First-principles data

Compound  Symmetry  System  Theory  Remark  Magnetic moment [μB/atom]
CsTiSe$_{2}$  C2/c  -3% biaxial strain in the (100) plane  DFT (r2SCAN)  -  0.2
SrBiFeZrO$_{6}$  R3  -  TASK  not the ground state  0.5
NaRuO3  R-3c  -  optB86b-vdW  not the ground state  0.1
TiFeBC  P4/nmm  -  DFT (PBEsol)  not the ground state  0.3
Au$_{7}$Co  Fm$\bar{3}$m  -  HLE17  not the ground state  0.2
LaCo$_{4}$Si  Cmmm  -  PBEsol+SOC  -  0.5
perovskite TlMnF$_{3}$  -  +1% uniaxial strain along [001]  mBJ  -  0.0
Ba$_{2}$RuZnO$_{6}$  Fm$\bar{3}$m  -  r2SCAN+D3(BJ)-ATM  not the ground state  0.2